Relaxed structures from a DFT study of an O vacancy near the interface of amorphous HfO2 on amorphous Al2O3

They can include metastable forms and reference structures, such as a clean host or a free molecule. Learned potentials proposed many of the starting structures, and made any amorphous part.

A periodic cell (Al52Hf40O157, charge -1, net moment 1 μB), relaxed in HSE06:
249
Lattice="11 0 0 0 11 0 0 0 23.3476" pbc="T T T"
Al 7.757 5.746 0.004
Al 3.293 7.204 0.047
O 0.759 4.548 0.157
Hf 0.027 6.58 0.267
Hf 4.717 2.316 0.434
Hf 1.181 9.546 0.361
O 2.401 0.203 0.533
O 9.682 3.077 0.512
O 3.756 5.503 0.54
O 7.079 7.274 0.62
Hf 8.171 1.836 0.799
Hf 4.482 10.033 1.009
Hf 8.022 8.965 1.108
O 1.716 7.643 1.177
O 9.989 8.215 1.165
O 4.396 7.869 1.365
O 8.579 10.974 1.445
O 7.444 5.007 1.607
O 1.013 1.99 1.693
O 6.28 9.858 1.837
O 5.044 3.789 1.941
Hf 5.327 5.873 1.901
O 4.377 1.171 1.998
O 10.162 5.646 2.02
Hf 0.059 3.802 2.172
O 0.798 9.897 2.338
O 6.998 1.752 2.524
O 3.36 9.961 2.661
Hf 2.351 0.786 2.8
O 1.603 4.451 3.1
Hf 2.848 8.025 3.134
Hf 10.591 8.412 3.159
O 8.401 9.048 3.19
O 3.841 6.295 3.324
Hf 8.399 5.268 3.351
Hf 7.343 10.922 3.417
O 9.534 3.482 3.53
O 6.583 6.479 3.539
Hf 5.286 2.664 3.632
O 1.105 7.274 3.743
O 3.489 1.876 4.155
O 9.379 6.965 4.205
O 7.102 3.949 4.348
O 9.001 0.603 4.395
O 1.267 0.856 4.466
O 4.537 4.267 4.618
Hf 2.621 5.118 4.659
Hf 7.457 7.95 4.818
O 6.383 9.749 4.802
O 6.481 1.514 4.989
O 3.229 8.531 5.005
O 10.697 9.176 5.003
Hf 8.42 2.502 5.076
Hf 10.756 0.125 5.486
O 1.918 3.486 5.609
Hf 5.696 5.547 5.741
O 7.715 6.034 5.819
O 5.76 7.583 5.939
O 4.225 0.222 5.969
O 10.018 4.996 6.082
O 1.298 6.014 6.068
Hf 10.529 7.134 6.05
Hf 2.68 1.609 6.226
O 10.238 2.042 6.232
Hf 4.613 9.242 6.169
O 8.564 8.56 6.342
O 3.782 5.928 6.454
O 1.382 0.011 6.826
O 8.049 3.155 6.932
Hf 5.717 1.189 6.993
O 4.412 2.789 6.975
Hf 0.619 4.112 7.031
O 7.765 0.78 7.148
O 0.927 8.195 7.297
O 9.904 10.572 7.419
Hf 8.418 5.063 7.491
O 6.237 4.947 7.597
Hf 2.543 6.974 7.69
Hf 7.924 9.828 7.708
O 1.586 2.474 7.826
O 9.719 6.78 7.847
O 5.861 10.202 7.764
O 3.694 8.698 7.971
Hf 9.33 1.698 8.103
Hf 0.619 9.904 8.323
O 3.53 0.775 8.38
O 10.064 3.731 8.447
O 1.56 5.294 8.425
O 5.974 2.085 8.845
Hf 4.955 3.848 8.753
O 7.867 8.568 9.247
O 10.963 0.953 9.357
O 4.189 5.816 9.38
O 8.376 5.438 9.539
Hf 2.107 1.677 9.623
Hf 4.192 10.318 9.606
O 3.233 3.449 9.79
Hf 9.393 7.24 9.819
O 1.972 10.287 9.787
O 8.493 2.365 9.922
O 10.923 8.647 9.886
O 2.229 7.257 9.951
Hf 2.227 5.169 10.304
O 6.008 10.879 10.444
Hf 9.647 4.06 10.509
O 0.843 3.708 10.552
Hf 6.708 1.802 10.707
O 5.906 3.799 10.681
Hf 4.515 7.145 10.846
O 3.637 0.941 10.948
O 10.549 5.964 10.994
Hf 7.516 9.626 10.997
Hf 10.154 0.647 11.243
O 3.667 8.946 11.172
Hf 1.501 8.836 11.292
O 1.243 1.357 11.598
O 8.549 7.884 11.556
O 8.132 0.513 11.849
O 10.111 2.59 11.945
O 6.197 6.49 11.909
Al 6.577 4.715 12.017
O 3.296 5.974 12.005
O 8.312 4.439 12.058
Al 0.835 3.047 12.21
O 10.946 10.031 12.154
Al 2.813 1.08 12.542
O 6.531 2.216 12.733
Al 10.767 6.211 12.751
O 1.15 7.369 12.8
Al 7.532 7.36 12.943
O 7.001 9.143 12.98
O 0.608 4.665 13.084
O 2.133 10.421 13.211
O 2.281 2.838 13.27
Al 8.166 1.424 13.432
O 4.282 0.633 13.553
O 9.122 6.316 13.577
Al 2.78 6.621 13.626
O 9.839 0.733 13.719
O 6.617 4.653 13.829
Al 0.362 10.678 13.887
Al 8.403 4.589 13.967
O 3.573 8.208 13.973
Al 5.619 1.587 14.105
Al 3.617 10.033 14.227
O 8.728 2.876 14.33
O 7.016 0.537 14.548
O 4.399 5.89 14.47
Al 1.558 4.046 14.626
Al 6.88 9.762 14.627
O 6.788 7.308 14.7
O 0.884 1.202 14.911
Al 10.275 2.118 14.966
O 1.964 5.813 15.036
Al 4.937 7.561 14.996
Al 5.416 4.63 15.1
O 5.221 9.511 15.245
O 10.844 9.648 15.233
O 5.245 2.82 15.352
O 10.902 3.798 15.392
O 8.236 9.198 15.625
O 3.135 10.841 15.744
O 8.448 5.212 15.804
O 2.465 3.197 15.947
Al 8.223 7.319 15.873
Al 2.245 1.36 16.004
O 9.991 7.089 16.211
O 9.662 1.215 16.348
Al 10.265 5.184 16.435
Al 9.341 10.419 16.36
Al 0.064 8.46 16.514
O 4.346 7.372 16.653
Al 2.27 6.255 16.778
O 5.868 4.896 16.856
Al 4.37 10.331 16.987
Al 5.524 2.421 17.124
O 1.643 7.927 17.139
O 5.317 0.751 17.347
Al 7.646 4.678 17.324
O 7.266 2.866 17.351
O 0.735 5.527 17.354
O 7.373 7.181 17.47
Al 8.517 1.662 17.571
O 10.361 9.701 17.646
O 8.025 10.987 17.613
O 2.491 1.563 17.721
Al 2.559 3.397 17.753
Al 5.635 7.643 17.795
O 9.616 4.392 17.947
O 3.204 5.188 17.853
O 5.537 9.359 18.005
O 2.968 10.089 18.178
O 4.42 3.188 18.38
Al 4.908 4.999 18.423
Al 2.131 8.673 18.676
Al 6.869 10.28 18.691
O 1.195 3.561 18.939
Al 0.178 5.056 19.029
O 9.146 2.063 19.134
O 7.635 5.143 19.058
O 5.323 6.599 19.15
Al 2.696 0.53 19.229
Al 10.708 10.392 19.246
Al 8.017 6.994 19.262
O 9.734 6.906 19.517
O 7.649 8.885 19.492
O 0.869 0.656 19.551
Al 8.837 3.856 19.582
O 0.696 9 19.674
O 3.067 7.945 19.945
O 1.129 6.272 19.967
O 6.707 0.451 20.088
Al 1.019 2.331 20.2
O 5.355 4.462 20.246
O 2.771 2.019 20.261
Al 3.984 3.247 20.386
O 9.459 10.788 20.397
Al 8.272 1.293 20.525
Al 0.014 7.573 20.465
O 3.778 10.669 20.527
O 10.286 4.233 20.55
O 7.842 3.058 20.84
Al 2.699 6.345 20.797
Al 5.723 6.116 20.969
O 7.257 7.01 20.975
O 2.995 4.567 21.132
Al 3.979 8.916 21.15
Al 7.244 8.744 21.199
Al 5.283 0.328 21.252
O 5.074 2.274 21.413
O 5.663 9.407 21.511
Al 6.399 3.513 21.629
O 4.327 6.998 21.714
O 0.514 2.442 21.918
Al 9.522 10.632 22.148
O 0.047 8.1 22.174
O 8.469 1.027 22.294
Al 10.386 3.893 22.369
O 6.409 5.121 22.379
O 1.942 6.389 22.435
O 8.359 9.323 22.444
O 9.427 5.548 22.738
O 3.124 9.002 22.791
Al 2.516 4.613 22.911
O 0.054 10.963 22.89
O 5.154 0.412 23.031
O 2.852 2.85 23.236
Al 1.377 1.616 23.307
O 6.637 2.753 23.278

A periodic cell (Al52Hf40O157, charge -2), relaxed in HSE06:
249
Lattice="11 0 0 0 11 0 0 0 23.3476" pbc="T T T"
Al 7.767 5.739 0.023
Al 3.297 7.207 0.046
O 0.766 4.55 0.155
Hf 0.032 6.58 0.278
Hf 1.185 9.55 0.348
Hf 4.728 2.322 0.437
O 2.406 0.208 0.511
O 9.686 3.077 0.51
O 3.765 5.507 0.533
O 7.078 7.267 0.626
Hf 8.174 1.835 0.799
Hf 4.484 10.039 1.003
Hf 8.021 8.963 1.107
O 1.724 7.648 1.164
O 9.981 8.204 1.162
O 4.402 7.872 1.361
O 8.586 10.97 1.42
O 7.451 5.001 1.621
O 1.021 1.995 1.682
O 6.28 9.861 1.831
O 5.047 3.792 1.937
Hf 5.332 5.877 1.907
O 4.372 1.169 1.987
O 10.166 5.636 2.017
Hf 0.055 3.797 2.183
O 0.79 9.91 2.311
O 6.983 1.745 2.497
O 3.351 9.963 2.645
Hf 2.351 0.79 2.794
O 1.601 4.452 3.1
Hf 2.857 8.025 3.132
Hf 10.592 8.43 3.156
O 8.398 9.051 3.181
O 3.84 6.289 3.315
Hf 8.399 5.257 3.377
Hf 7.34 10.925 3.42
O 9.532 3.471 3.536
O 6.58 6.477 3.545
Hf 5.289 2.665 3.634
O 1.108 7.29 3.718
O 3.497 1.87 4.149
O 9.379 6.967 4.187
O 9.008 0.61 4.366
O 1.261 0.869 4.442
O 7.105 3.934 4.358
O 4.541 4.266 4.62
Hf 2.622 5.115 4.667
Hf 7.463 7.955 4.822
O 6.4 9.747 4.798
O 6.468 1.501 4.959
O 3.245 8.536 4.991
O 10.695 9.2 4.978
Hf 8.413 2.481 5.107
Hf 10.759 0.144 5.477
O 1.93 3.478 5.604
Hf 5.69 5.555 5.747
O 7.722 6.026 5.809
O 5.774 7.59 5.949
O 4.231 0.212 5.97
O 1.276 6.013 6.045
O 10.008 4.982 6.069
Hf 10.486 7.127 6.051
Hf 2.701 1.609 6.236
O 10.241 2.051 6.231
Hf 4.606 9.233 6.203
O 8.603 8.537 6.335
O 3.774 5.947 6.429
O 1.4 0.01 6.798
O 7.791 0.782 7.018
Hf 5.728 1.167 7
O 4.417 2.771 6.983
O 8.045 3.152 6.955
Hf 0.617 4.087 7.027
O 0.886 8.202 7.257
O 9.921 10.581 7.396
Hf 8.42 5.054 7.498
O 6.231 4.95 7.592
Hf 2.486 6.98 7.657
Hf 7.941 9.85 7.693
O 5.898 10.197 7.742
O 1.601 2.451 7.823
O 9.73 6.743 7.856
O 3.655 8.683 7.948
Hf 9.307 1.679 8.117
Hf 0.628 9.914 8.299
O 3.561 0.736 8.414
O 1.643 5.224 8.372
O 10.081 3.742 8.45
O 6.037 2.097 8.818
Hf 4.979 3.834 8.773
O 7.868 8.547 9.199
O 10.968 0.941 9.347
O 4.246 5.825 9.443
O 8.361 5.428 9.541
Hf 2.142 1.642 9.619
Hf 4.185 10.247 9.709
O 3.258 3.423 9.79
O 2.068 7.229 9.841
Hf 9.357 7.249 9.817
O 10.842 8.697 9.842
O 1.948 10.262 9.792
O 8.537 2.403 9.924
Hf 2.292 5.196 10.285
Hf 9.669 4.084 10.513
O 5.928 10.96 10.499
O 0.854 3.793 10.587
Hf 6.767 1.782 10.689
O 5.93 3.773 10.686
Hf 4.66 7.184 10.861
Hf 7.327 9.535 10.938
O 3.593 0.9 10.987
O 10.493 6.009 11.029
Hf 10.156 0.648 11.23
Hf 1.44 8.765 11.232
O 3.546 8.861 11.2
O 8.492 7.886 11.544
O 1.232 1.383 11.598
O 8.143 0.493 11.831
O 10.116 2.586 11.935
Al 6.593 4.65 12.049
O 3.256 6.035 11.987
O 6.218 6.43 11.958
O 8.334 4.439 12.088
O 10.958 10.035 12.142
Al 0.832 3.072 12.211
Al 2.787 1.082 12.568
O 6.557 2.229 12.728
Al 10.738 6.22 12.774
O 1.111 7.379 12.825
Al 7.524 7.352 12.955
O 6.942 9.119 12.98
O 0.55 4.667 13.127
O 2.263 2.858 13.289
O 2.123 10.467 13.277
Al 8.181 1.413 13.413
O 4.287 0.643 13.562
O 9.094 6.343 13.61
Al 2.754 6.649 13.608
O 9.85 0.732 13.724
O 6.624 4.623 13.863
Al 0.365 10.677 13.884
Al 8.411 4.581 13.983
O 3.558 8.221 14.006
Al 5.635 1.591 14.09
Al 3.611 10.05 14.244
O 8.739 2.865 14.336
O 7.022 0.53 14.537
O 4.396 5.883 14.466
Al 1.545 4.06 14.636
Al 6.869 9.756 14.618
O 6.773 7.3 14.72
O 0.881 1.209 14.938
Al 10.28 2.116 14.975
O 1.966 5.826 15.037
Al 4.925 7.552 14.999
Al 5.404 4.621 15.109
O 10.839 9.649 15.237
O 5.218 9.515 15.272
O 5.248 2.8 15.368
O 10.903 3.793 15.43
O 8.234 9.194 15.613
O 8.46 5.205 15.819
O 3.16 10.874 15.765
Al 8.226 7.314 15.862
Al 2.249 1.379 16.009
O 2.472 3.215 15.955
O 9.993 7.089 16.223
O 9.663 1.21 16.353
Al 9.341 10.415 16.352
Al 10.277 5.188 16.451
Al 0.065 8.461 16.515
O 4.325 7.351 16.659
Al 2.297 6.269 16.775
O 5.865 4.896 16.862
Al 4.377 10.334 16.994
Al 5.532 2.405 17.139
O 1.645 7.937 17.141
Al 7.64 4.683 17.326
O 5.349 0.733 17.413
O 7.272 2.868 17.359
O 0.755 5.537 17.359
O 7.371 7.177 17.465
Al 8.521 1.658 17.572
O 10.358 9.701 17.648
O 8.023 10.986 17.606
O 2.505 1.575 17.728
Al 2.564 3.409 17.756
Al 5.63 7.63 17.788
O 3.211 5.189 17.866
O 9.639 4.405 17.969
O 5.522 9.341 18.009
O 2.966 10.095 18.18
O 4.429 3.186 18.388
Al 4.913 4.995 18.431
Al 2.13 8.68 18.678
Al 6.841 10.301 18.671
O 1.204 3.563 18.945
Al 0.191 5.056 19.029
O 9.155 2.064 19.132
O 7.641 5.148 19.057
O 5.325 6.596 19.149
Al 2.699 0.535 19.23
Al 10.706 10.395 19.246
Al 8.015 7.01 19.253
O 0.87 0.66 19.546
O 9.728 6.931 19.523
O 7.638 8.904 19.475
Al 8.847 3.862 19.583
O 0.699 9.007 19.68
O 3.069 7.948 19.942
O 1.127 6.278 19.97
O 6.708 0.457 20.087
Al 1.021 2.332 20.202
O 2.773 2.019 20.27
O 5.359 4.465 20.251
Al 3.986 3.247 20.389
O 9.46 10.79 20.398
Al 8.275 1.295 20.521
Al 0.014 7.579 20.471
O 3.783 10.673 20.524
O 10.293 4.236 20.556
O 7.843 3.06 20.828
Al 2.702 6.348 20.795
Al 5.732 6.121 20.97
O 7.256 7.026 20.961
O 2.998 4.57 21.126
Al 3.985 8.918 21.145
Al 7.247 8.759 21.183
Al 5.287 0.333 21.251
O 5.08 2.277 21.41
O 5.665 9.413 21.508
Al 6.406 3.518 21.626
O 4.334 7.001 21.708
O 0.519 2.444 21.917
O 0.054 8.101 22.177
Al 9.516 10.635 22.152
O 8.468 1.034 22.287
Al 10.393 3.897 22.375
O 6.428 5.127 22.373
O 1.949 6.39 22.431
O 8.357 9.323 22.437
O 9.431 5.55 22.741
O 3.134 9.004 22.784
Al 2.522 4.618 22.909
O 0.054 10.962 22.878
O 5.166 0.418 23.028
O 2.863 2.856 23.229
Al 1.39 1.624 23.302
O 6.645 2.761 23.27

A periodic cell (Al104Hf80O315, charge +2), relaxed in HSE06:
499
Lattice="11 11 0 -11 11 0 0 0 23.3476" pbc="T T T"
Al 3.311 7.17 0.032
Al 3.328 18.15 0.02
O 0.746 4.509 0.126
Hf 0.054 6.542 0.23
O 0.771 15.508 0.174
Hf 0.057 17.544 0.264
Hf 1.214 20.506 0.298
Hf 1.18 9.477 0.359
Hf -6.308 13.267 0.405
O -1.342 3.073 0.488
O 3.769 5.458 0.526
O -8.582 11.184 0.487
Hf 4.694 13.257 0.451
O -1.309 14.063 0.526
O 3.768 16.436 0.536
O 7.099 7.238 0.618
O -3.816 7.277 0.588
O 2.422 11.13 0.613
Hf -2.823 12.842 0.794
Hf 8.159 12.827 0.786
Hf -6.462 9.977 0.965
Hf 4.481 9.999 1.045
O -0.893 8.257 1.134
Hf 8.048 8.924 1.063
Hf -2.902 8.951 1.056
O 1.778 7.598 1.182
O 1.74 18.624 1.175
O -0.991 19.18 1.16
O -6.565 7.796 1.341
O 4.398 7.837 1.369
O -2.385 10.986 1.47
O 8.574 10.972 1.466
O 0.96 1.922 1.642
O -3.555 4.984 1.579
O -3.518 15.97 1.584
O 1.009 12.921 1.72
Hf 5.382 5.78 1.809
O -4.658 9.814 1.778
O 6.309 9.817 1.792
Hf -5.67 5.778 1.875
O -5.927 14.718 1.926
O -0.83 5.626 1.998
O -6.585 12.112 1.984
O 4.394 12.092 2.027
O 5.041 14.72 1.982
O -0.812 16.602 2.02
Hf 0.027 3.74 2.095
Hf 0.095 14.758 2.17
O 0.836 20.916 2.291
O 0.899 9.85 2.376
O -7.609 9.907 2.597
O -3.924 12.737 2.619
O 7.048 12.756 2.609
Hf -8.681 11.7 2.704
O 3.469 9.883 2.841
Hf 2.352 11.691 2.803
O 1.663 4.347 2.929
Hf 2.891 7.939 3.106
Hf -0.349 8.344 3.145
O -2.539 9.013 3.148
O 1.634 15.42 3.104
Hf 2.896 18.975 3.071
Hf -0.35 19.417 3.128
O 8.438 9.042 3.15
Hf -2.573 5.258 3.302
O 3.918 6.241 3.32
Hf 7.387 10.888 3.341
Hf -2.527 16.263 3.325
O 3.891 17.246 3.331
Hf -3.579 10.867 3.351
O -1.461 3.478 3.523
O -4.398 6.445 3.516
O -1.451 14.476 3.546
O -4.404 17.436 3.478
O 1.161 7.178 3.642
Hf -5.704 13.563 3.621
Hf 5.294 13.613 3.691
O 1.146 18.268 3.721
O -7.54 12.795 4.095
O -1.588 6.95 4.185
O 3.481 12.829 4.16
O -1.556 17.991 4.15
O -3.919 14.95 4.32
O -3.891 3.969 4.353
O -9.757 11.828 4.408
Hf 2.604 5.002 4.471
O -2.019 11.536 4.493
O 8.951 11.56 4.477
O 1.29 11.812 4.509
O -6.478 15.177 4.524
O 4.548 15.215 4.649
Hf 2.652 16.112 4.646
Hf -3.541 7.927 4.73
Hf 7.496 7.924 4.707
O -4.639 9.734 4.69
O 6.321 9.715 4.666
O -7.735 8.529 4.939
O -0.218 9.136 4.982
Hf -2.604 13.489 5.044
O -0.255 20.179 4.99
Hf 8.386 13.504 5.059
O 3.183 8.161 5.238
O -4.535 12.55 5.168
O 6.453 12.554 5.174
O 1.817 3.475 5.533
Hf -0.237 11.082 5.518
Hf 10.754 11.124 5.479
Hf -5.189 16.508 5.462
O 1.923 14.494 5.618
O -3.177 17.001 5.639
Hf -5.253 5.552 5.673
O -3.228 6.064 5.801
O 5.769 7.521 5.824
O 1.363 6.014 5.887
O -5.213 7.585 5.89
Hf -6.333 9.288 6.024
Hf 4.701 9.27 5.979
Hf -8.389 12.609 6.04
Hf -0.388 18.191 6.045
Hf -0.56 7.226 6.114
O 4.166 11.212 6.065
O -6.828 11.256 6.115
Hf 2.628 12.607 6.129
O -0.872 16.108 6.133
O 1.391 17.062 6.053
O -0.733 2.071 6.174
O -0.907 5.145 6.216
O -2.413 8.632 6.214
O 8.537 8.629 6.208
O -0.711 13.038 6.185
O 3.852 16.863 6.489
O 3.911 5.544 6.56
O -9.597 11.061 6.824
O -6.708 13.774 6.82
O -2.857 3.186 6.926
O 1.429 10.974 6.891
O -2.841 14.184 6.889
Hf 0.688 4.195 7.048
O 4.342 13.767 7.029
Hf 0.682 15.155 7.06
Hf 2.64 7.039 7.152
Hf 5.632 12.201 7.21
Hf -5.343 12.259 7.205
O 0.886 8.186 7.306
O 0.971 19.23 7.301
O -1.075 10.599 7.427
O 9.911 10.633 7.427
O -4.647 16.047 7.408
O -4.705 4.974 7.541
Hf -2.569 5.12 7.518
O 7.717 11.817 7.532
Hf -2.519 16.13 7.454
Hf -3.043 9.837 7.629
Hf 7.95 9.836 7.596
O 5.887 10.037 7.633
O -3.255 11.832 7.589
O -5.083 10.139 7.677
Hf 2.606 17.983 7.668
O 1.64 2.492 7.842
O 3.69 8.674 7.811
O -1.373 17.97 7.818
O -1.467 6.994 7.902
O -7.259 8.725 7.857
O 1.59 13.404 7.862
Hf -1.566 1.81 8.076
Hf -1.546 12.819 8.089
Hf -6.28 15.2 8.192
O -0.885 3.824 8.443
O 1.564 5.578 8.377
Hf 0.666 9.924 8.408
O -0.908 14.831 8.415
O 1.538 16.376 8.42
Hf 0.67 20.95 8.356
O 3.876 11.709 8.661
O -7.035 11.885 8.734
Hf 4.903 15.011 8.661
O -5.066 13.62 8.78
O 5.994 13.306 8.945
O 3.993 6.032 9.25
O 4.171 16.896 9.325
O 0.011 0.844 9.379
O 8.394 9.24 9.389
O -2.503 9.288 9.425
Hf 4.267 9.825 9.414
Hf -6.665 10 9.435
O -0.011 11.766 9.394
O -2.581 16.523 9.509
O 3.334 3.509 9.587
O -2.614 5.502 9.564
Hf 2.249 12.631 9.623
Hf -8.84 12.658 9.641
O -8.849 10.413 9.709
O 3.187 14.509 9.674
O 2.134 10.358 9.817
Hf -1.534 7.317 9.913
O 2.3 18.333 9.938
Hf -1.545 18.359 9.85
O 0.037 19.698 9.903
O -2.139 2.178 9.987
O -5.18 8.541 10.033
O 0.238 8.485 10.008
O -2.072 13.228 10.01
O 5.808 8.412 10.065
Hf 2.284 5.082 10.178
Hf 2.241 16.249 10.301
O -5.109 11.085 10.426
O 0.961 3.636 10.497
Hf -1.454 4.044 10.531
O 5.785 10.869 10.469
Hf -1.392 15.118 10.536
O 0.799 14.856 10.578
Hf -5.574 13.107 10.698
O 5.621 14.946 10.786
Hf 4.74 6.946 10.878
Hf -6.46 7.196 10.857
O 3.436 8.555 10.932
Hf 5.628 12.849 10.898
O -5.486 15.164 10.913
O -0.442 5.952 10.994
O -0.476 17.089 11.026
Hf 7.268 9.601 11.096
Hf -3.741 9.689 11.078
O -7.352 9.024 11.218
O -7.389 12.567 11.249
Hf -0.819 0.859 11.313
Hf -0.829 11.944 11.307
O 3.731 12.514 11.258
Hf 1.538 19.919 11.37
O -2.587 7.906 11.509
O -2.58 18.892 11.507
O 1.231 1.399 11.649
Hf 1.468 9.043 11.56
O 1.295 12.487 11.587
O 3.096 6.014 11.844
O -2.735 11.33 11.776
O 8.209 11.305 11.759
O -2.794 4.406 12.022
Al -4.515 4.759 12.048
O -4.848 6.509 11.989
O 3.251 16.98 12.006
O -0.811 2.759 12.081
O 6.259 6.469 12.11
O -0.08 10.184 12.148
O -0.808 13.769 12.14
O -2.709 15.454 12.078
O -0.043 21.105 12.098
Al 0.902 3.163 12.228
Al 0.894 14.228 12.237
Al -4.438 15.692 12.155
O -4.603 13.158 12.581
Al 2.745 12.267 12.738
O 6.446 13.063 12.729
Al -0.249 6.229 12.754
O 1.076 7.462 12.827
Al -8.292 12.193 12.751
Al -0.226 17.303 12.779
O 1.144 18.472 12.816
Al -3.514 7.34 12.957
O -4.162 9.114 12.981
O 6.87 9.091 13.017
Al -3.433 18.339 13.011
O 0.705 4.772 13.073
O 0.677 15.816 13.118
O -8.892 10.428 13.217
O 2.125 10.454 13.181
Al 8.091 12.324 13.345
Al -2.927 12.399 13.293
O 2.248 2.897 13.374
O 2.25 13.939 13.373
O -1.919 6.287 13.521
Al 2.725 6.6 13.568
O -6.782 11.639 13.623
O 9.822 11.756 13.636
O -1.889 17.357 13.595
Al 2.77 17.61 13.635
O 4.218 11.655 13.667
O -1.209 11.793 13.687
O -4.439 4.593 13.836
O 3.541 8.205 13.904
Al 0.273 10.738 13.913
O -4.374 15.604 13.928
Al 0.322 21.664 13.865
Al -2.652 4.539 13.959
O -7.442 8.204 13.982
Al -2.588 15.575 14.022
Al -5.422 12.604 14.089
Al 5.609 12.538 14.225
O -2.378 2.806 14.275
Al -7.424 10.019 14.262
Al 3.572 10.026 14.277
O -2.395 13.834 14.299
O 4.369 5.87 14.368
O -4.035 11.53 14.451
O 7.005 11.458 14.54
O 4.379 16.881 14.48
Al -4.184 9.766 14.636
Al 1.521 4.085 14.674
O -4.235 7.301 14.712
Al 6.825 9.69 14.688
Al 1.512 15.114 14.698
O 6.76 7.321 14.756
O 0.851 1.193 14.878
Al -0.789 2.12 14.898
O 0.855 12.221 14.879
Al -0.813 13.148 14.915
O 1.961 5.844 15.046
Al -6.093 7.548 15.015
Al 4.889 7.532 14.966
Al -5.641 15.625 15.117
Al 5.382 15.62 15.126
O 1.962 16.855 15.083
O -0.199 9.654 15.212
O -0.201 20.638 15.207
O -0.18 3.819 15.309
O -5.822 9.511 15.283
O 5.144 9.495 15.261
O -5.816 13.817 15.347
O -0.192 14.839 15.336
O 5.208 13.815 15.389
O -2.803 9.214 15.598
O 8.218 9.172 15.642
O -2.592 5.194 15.777
O -7.937 10.813 15.773
O 3.027 10.797 15.778
O -2.565 16.223 15.828
Al -2.817 7.332 15.884
Al -2.791 18.302 15.915
O 2.381 3.195 15.987
Al -8.823 12.342 16.035
Al 2.175 12.351 16.047
O 2.377 14.198 15.998
O -1.047 7.094 16.182
O -1.018 18.09 16.237
O -1.369 12.225 16.32
O 9.621 12.208 16.297
Al -0.785 5.183 16.411
Al -1.7 10.429 16.356
Al 9.318 10.411 16.359
Al 0.034 8.462 16.5
Al -0.753 16.202 16.467
Al 0.059 19.464 16.507
O 4.313 7.326 16.627
O -6.687 7.353 16.675
Al 2.241 6.258 16.792
Al 2.285 17.267 16.82
O -5.181 15.897 16.862
O 5.847 15.888 16.872
Al -6.66 10.322 16.999
Al 4.319 10.312 17.002
O 1.609 7.928 17.142
Al -5.512 13.414 17.121
Al 5.498 13.407 17.155
O 1.624 18.928 17.158
Al -3.37 4.655 17.316
O 0.692 5.514 17.329
O -5.713 11.746 17.33
O 5.286 11.731 17.282
O -3.77 13.87 17.332
Al -3.399 15.68 17.331
O 7.238 13.846 17.351
O 0.741 16.503 17.363
O -3.651 7.18 17.474
O -3.653 18.15 17.493
O -0.666 9.708 17.626
O -3.003 10.99 17.597
O 8.009 10.974 17.61
Al -2.514 12.669 17.553
Al 8.501 12.651 17.552
O -0.64 20.71 17.631
O 2.488 12.548 17.749
O -8.534 12.551 17.742
Al 2.522 3.389 17.775
Al -5.391 7.634 17.813
Al 5.6 7.613 17.785
Al 2.542 14.391 17.788
O -1.434 4.373 17.914
O 3.165 5.182 17.872
O 3.201 16.177 17.898
O 5.52 9.336 17.99
O -5.479 9.352 18.023
O -1.387 15.393 17.967
O -8.043 10.074 18.202
O 2.952 10.069 18.207
Al 4.869 4.988 18.435
O -6.609 14.18 18.393
O 4.41 14.166 18.413
Al 4.91 15.983 18.45
Al 2.103 8.657 18.687
Al 6.861 10.247 18.687
Al -4.13 10.259 18.693
Al 2.114 19.663 18.694
O 1.151 3.555 18.937
Al 0.134 5.059 19.015
O 1.186 14.54 18.965
Al 0.17 16.031 19.039
O -1.883 2.051 19.123
O -3.395 5.125 19.055
O -1.894 13.063 19.12
O -3.386 16.125 19.068
O -5.676 6.586 19.171
O 5.289 6.585 19.156
Al -0.308 10.391 19.225
Al -8.317 11.512 19.244
Al -0.306 21.378 19.238
Al -2.993 6.971 19.254
Al 2.682 11.51 19.256
Al -2.997 17.971 19.273
O -1.268 6.86 19.485
O -3.337 8.869 19.49
O 7.639 8.86 19.492
O -1.284 17.89 19.544
Al -2.197 3.835 19.571
O -10.144 11.634 19.556
O 0.858 11.641 19.56
Al -2.175 14.847 19.587
O 0.659 8.988 19.662
O 0.674 19.986 19.682
O 1.115 6.253 19.957
O 3.04 7.931 19.959
O 1.114 17.247 19.983
O 3.054 18.917 19.953
O -4.292 11.433 20.091
O 6.688 11.428 20.082
Al 0.997 2.312 20.179
Al 1.012 13.311 20.221
O -8.25 13.004 20.271
O 2.762 12.992 20.289
O -5.65 15.443 20.261
O 5.352 15.438 20.27
Al -0.001 7.551 20.442
O -1.544 10.803 20.381
O 9.44 10.782 20.381
Al -7.026 14.223 20.381
Al 3.982 14.213 20.393
O -0.751 4.232 20.526
O -7.222 10.646 20.537
O 3.768 10.647 20.545
Al -2.736 12.292 20.524
Al 8.252 12.276 20.516
Al 0.008 18.554 20.471
O -0.719 15.198 20.561
Al 2.683 6.321 20.786
Al 2.692 17.306 20.793
O 7.832 14.038 20.859
O -3.163 14.052 20.861
Al -5.266 6.096 20.972
Al 5.709 6.097 20.974
O -3.726 6.991 20.984
O -3.754 17.986 20.992
O 2.986 4.546 21.121
Al -7.009 8.888 21.134
O 2.987 15.527 21.138
Al -3.735 8.729 21.196
Al 7.238 8.725 21.195
Al 3.97 8.898 21.154
Al -5.714 11.304 21.239
Al 5.276 11.298 21.262
O 5.066 13.244 21.439
O -5.939 13.253 21.419
O -5.326 9.373 21.518
O 5.66 9.383 21.518
Al -4.617 14.498 21.635
Al 6.382 14.493 21.644
O -6.671 6.961 21.715
O 4.318 6.98 21.72
O 0.475 2.422 21.889
O 0.509 13.409 21.939
Al 9.534 10.626 22.123
Al -1.433 10.654 22.122
O 0.074 8.067 22.157
O 0.092 19.088 22.186
Al -0.63 3.876 22.322
O -2.498 12.032 22.303
O 8.46 12.003 22.3
O -4.592 5.104 22.396
O 1.943 6.351 22.439
O -2.589 9.333 22.414
O 8.382 9.303 22.426
Al -0.605 14.86 22.368
O -4.611 16.103 22.411
O 1.951 17.344 22.447
O -1.552 5.537 22.718
O -1.544 16.533 22.732
O -7.851 8.963 22.786
O 3.117 8.978 22.8
Al 2.512 4.573 22.895
O -10.926 10.947 22.862
O 0.103 10.954 22.893
Al 2.515 15.554 22.907
O -5.821 11.381 23.015
O 5.138 11.367 23.049
O -8.175 13.813 23.225
Al 1.345 1.565 23.252
Al -3.22 5.734 23.319
Al 1.356 12.541 23.322
O -4.377 13.718 23.289
O 6.61 13.726 23.307
O 2.834 13.785 23.258
Al -3.215 16.721 23.324
